Calculated properties

- Ho<sub>2</sub>Mn<sub>12</sub>P<sub>7</sub> (P-6, no. 174): r2SCAN bulk modulus 89 GPa
- HfZr<sub>5</sub>Rh<sub>6</sub> (C2/m, no. 12): r2SCAN bulk modulus 176 GPa